First-principles data

crystal & symmetry & system & functional & result \\
\hline
SrTiF6 & Fm-3m & In substituting for Ti, 1 in 4 & EV93 & total magnetization of the cell 0.990 μB; highest spin moment of any atom 0.110 μB \\
Ca6HfSe6S2 & I4/mmm & - & r²SCAN & effective mass of electrons 0.56 mₑ \\